Simulation summary

AlTa₃N₄ (space group #221) was studied in r2SCAN meta-GGA, where its mean Bader basin volume (Al) equals 4.1 Å³, its mean Bader basin volume (Ta) equals 10.8 Å³ and its mean Bader basin volume (N) equals 11.5 Å³.
C9H19ClN2O2S2Si (space group Pc) was studied in r2SCAN+rVV10, where its mean Bader basin volume (Cl) equals 34.3 Å³.
Li₃GaAl₂O₆ (space group #12) was studied in r2SCAN meta-GGA, where its mean Bader basin volume (Li) equals 2.9 Å³, its mean Bader basin volume (Ga) equals 6.7 Å³, its mean Bader basin volume (Al) equals 3.1 Å³ and its mean Bader basin volume (O) equals 12.9 Å³.
cobalt(II) thiocyanate (space group #12) was studied in r2SCAN+rVV10, where its mean Bader basin volume (Co) equals 10.2 Å³, its mean Bader basin volume (C) equals 9.6 Å³, its mean Bader basin volume (N) equals 17.4 Å³ and its mean Bader basin volume (S) equals 24.2 Å³.
SrMgAl (space group #74) was studied in r2SCAN meta-GGA, where its mean Bader basin volume (Sr) equals 22.0 Å³, its mean Bader basin volume (Mg) equals 15.7 Å³ and its mean Bader basin volume (Al) equals 42.0 Å³.
Y₂NiPt₃Ge₄ (space group #115) was studied in r2SCAN meta-GGA, where its mean Bader basin volume (Y) equals 15.5 Å³, its mean Bader basin volume (Ni) equals 14.3 Å³, its mean Bader basin volume (Pt) equals 23.5 Å³ and its mean Bader basin volume (Ge) equals 15.8 Å³.
Within r2SCAN meta-GGA, Ba₂Cu₅Ga₄ (space group #69) is found to have a mean Bader basin volume (Ba) of 26.8 Å³, a mean Bader basin volume (Cu) of 17.7 Å³ and a mean Bader basin volume (Ga) of 19.4 Å³.
LiUI4 (space group C2/m) was studied in r2SCAN+rVV10, where its mean Bader basin volume (Li) equals 4.3 Å³, its mean Bader basin volume (U) equals 23.8 Å³ and its mean Bader basin volume (I) equals 50.8 Å³.